Simulation summary

Crystal & Symmetry & Functional & Density of states within about 0.2 eV of the Fermi level [states/eV per atom] & Spin polarisation near the Fermi level [%] & Largest spin moment on one atom [μB] \\
\hline
Nb$_{2}$Co & #139 & HSE06 & 0.652 & 22.97 & 1.795 \\